[r²SCAN+rVV10] Ca3EuO4 (01-15) surface (R-3m, rhombohedral): surface energy per unit area = 1.1 J/m^2
[r2SCAN meta-GGA] Ti7WAl24 (001) surface (P4/mmm, tetragonal): surface energy per unit area = 2.0 J/m^2
[r²SCAN+rVV10] InSn16(BF4)7F28 (010) surface (Cm, monoclinic) (remark: perhaps lowered by a distortion): surface energy per unit area = 0.4 J/m^2
[r²SCAN+U] Rb2V3O8 (P4bm), (301) surface (remark: may be polar): surface energy per unit area = 0.7 J/m^2
[r2SCAN meta-GGA] Zn2SnO4 (R-3), (11-20) surface: surface energy per unit area = 1.0 J/m^2
[r2SCAN meta-GGA] Ca3GaAs3 (001) surface (Pnma, orthorhombic): surface energy per unit area = 0.6 J/m^2
[r2SCAN meta-GGA] TiAlGe (Cmcm), (010) surface: surface energy per unit area = 1.1 J/m^2
[r²SCAN+rVV10] SrGa2Sb2O7 (0001) surface (R32, rhombohedral): surface energy per unit area = 0.9 J/m^2
[r²SCAN+U] FeAs3O9 (110) surface (Cc, monoclinic) (remark: may be polar): surface energy per unit area = 0.7 J/m^2
[r²SCAN+rVV10] Rb2Pb2Te3 (310) surface (I213, cubic) (remark: perhaps lowered by a distortion): surface energy per unit area = 0.3 J/m^2
[r2SCAN meta-GGA] Cu2HfSn (11-21) surface (P63/mmc, hexagonal): surface energy per unit area = 1.5 J/m^2
[r²SCAN+U] Mn2Ge3O8 (100) surface (C2/m, monoclinic): surface energy per unit area = 0.8 J/m^2
[r2SCAN meta-GGA] Zr2Ti2C3 (31-1) surface (C2/m, monoclinic): surface energy per unit area = 1.9 J/m^2
[r2SCAN meta-GGA] Y5Sn3 (0001) surface (P63/mcm, hexagonal): surface energy per unit area = 1.0 J/m^2
[DFT (PBEsol)] Mg2ZrIr3 (001) surface (Cmmm, orthorhombic): surface energy per unit area = 2.2 J/m^2
[r2SCAN meta-GGA] LaNbO3(TeO3) (P-1, triclinic), (1-10) surface plane: surface energy per unit area = 0.7 J/m^2